Calculated properties

- MgInAl in I4mm, tetragonal, neutral In vacancy, 27-atom supercell, referenced to the pure elements: HSE (remark: doubtful: it includes the strain energy of another functional's geometry) formation energy E$_{f}$ 0.54 eV
- (10$\bar{1}$0) BaMgAu$_{2}$Zn$_{2}$ surface in P$\bar{3}$m1, trigonal, t$_{film}$ = 11.7 Å: GGA-PBEsol γ$_{surf}$ 1.07 J m-2
- Hf$_{4}$SnSe$_{9}$Te in Cm, monoclinic: optB88-vdW calculated electronic gap between occupied and empty levels 0.000 eV
- (100) ThPt$_{2}$B$_{2}$C surface in I4/mmm, tetragonal, t$_{film}$ = 3.8 Å: r²SCAN+SOC (remark: doubtful: it includes the strain energy of another functional's geometry) γ$_{surf}$ 1.93 J m-2
- A15 V$_{3}$Co, Nb-on-vanadium substitution, 1/24 substitution: r²SCAN substitution energy 0.54 eV
- HNiOCl in P63mc, (11-20) surface, 8.3 Å film: GGA-PBEsol total magnetic moment per atom 0.50 μ_B/atom
- (11$\bar{2}$0) CsTlZn$_{2}$Sb$_{2}$ surface in P$\bar{3}$m1, trigonal, t$_{film}$ = 4.5 Å: HISS calculated E$_{g}$ 1.54 eV
- KFeAlH$_{6}$ in C2, monoclinic: mBJ electron band mass 1.79 m₀